hybrid DFT (HSE06) gives tetragonal BaHgGa2Al (I-4m2) a c33 of 97.61 GPa, a c44 of 44.37 GPa, a ν (Hill average) of 0.209, a longitudinal wave speed c_L in a polycrystal of 3.761 km s⁻¹, a shear sound speed (polycrystalline) of 2.280 km s⁻¹ and a θ_D^el of 261.0 K. PBEsol+DMFT predicts that orthorhombic Fe2Pd7 (Fmmm) has a largest long-lived d-shell local moment in the paramagnetic state of 3.029 Bohr magnetons and a largest instantaneous d-electron local moment of 3.134 Bohr magnetons. DFT (r2SCAN) gives tetragonal RbK2H2F (I4/mmm) (biaxially strained by +1.5% in the (001) plane) an a-axis lattice constant of 4.049 angstrom, a cell parameter along the c axis of 16.79 angstrom, a D_calc of 2.229 g/cm3, a nearest-neighbor distance averaged over all atoms of 2.781 angstrom, a shortest K–X distance (X in the first shell) of 2.750 angstrom and a maximum first-shell bond length around potassium of 2.865 angstrom. PET-OMAD-S (machine-learned potential) gives GaAl2NP2 (P3m1) a polycrystalline shear modulus in the Voigt-Reuss-Hill approximation of 46.89 GPa, a VRH-averaged elastic modulus E of 121.7 GPa, a c11 of 161.9 GPa, a c12 of 65.49 GPa, a c13 of 59.29 GPa and a c33 of 218.3 GPa. hybrid DFT (HSE06) gives Ca2CuGa (Fm-3m) (remark: without LO-TO splitting) a highest Γ-point phonon frequency of 198 cm^-1. r²SCAN-L gives tetragonal yttrium platinum borocarbide (I4/mmm) an enthalpy of formation of -0.6 eV per atom. DFT (PBEsol) predicts that SnCdS2 (P-3m1) (on the lattice of SnHgS2) has a calculated band gap E_g of 0.0 eV. DFT (r2SCAN) gives tetragonal TiNi5P (P4/mmm) a density of states within about 0.2 eV of the Fermi energy of 0.498 states/eV per atom.